First-principles data

crystal	space group	system	method	remark	surface energy [J/m2]
Mg2TeO5	C2/c	(10-1) surface	r²SCAN+rVV10	-	1.3
HgIn2Te4	I-42m	(105) surface	r²SCAN+rVV10	may be polar	0.4
V5SiC2	I4/mcm	(310) surface	DFT (r2SCAN)	-	2.9
AsS	Pbcn	(010) surface	r²SCAN+D4	-	0.2
Rb-Pt-Tl compound Rb$_3$Pt$_4$Tl$_4$	I$\bar{4}$3m, cubic	(100) surface plane	RPBE	-	0.2
Ag$_8$Cd$_4$PdGe$_3$Te$_{12}$Se$_4$(001) surface	Cm, monoclinic	-	r²SCAN+rVV10	perhaps lowered by a distortion	0.4
Bi$_7$O$_5$F$_{11}$(310) surface	C2, monoclinic	-	DFT (r2SCAN)	-	0.5
Ni18MnO20	I4/mmm	(001) surface	r²SCAN+U	-	1.1
anti-rutile Ti$_2$N(211) surface	-	-	DFT (PBEsol)	-	2.8
Ta-Mo-Fe compound Ta$_4$MoFe	Cmmm, orthorhombic	(130) surface plane	DFT (r2SCAN)	-	3.1
Ag$_2$CuPS$_4$(001) surface	I$\bar{4}$, tetragonal	-	DFT (r2SCAN)	-	0.3
Bi16SnO19(SO3)7	P1	(100) surface	DFT (r2SCAN)	-	0.5
Zr-Zn-Al compound Zr$_2$Zn$_3$Al	Pmm2, orthorhombic	(111) surface plane	DFT (r2SCAN)	-	1.6
Zr-Ga compound Zr$_2$Ga$_3$	Fdd2, orthorhombic	(111) surface plane	r²SCAN+rVV10	-	2.0
K$_2$Hg$_3$Ge$_2$Se$_8$(320) surface	Aea2, orthorhombic	-	r²SCAN+rVV10	perhaps lowered by a distortion	0.4
rhodium telluride Rh$_7$Te$_{10}$	P$\bar{1}$, triclinic	(10$\bar{1}$) surface plane	r²SCAN+rVV10	-	0.6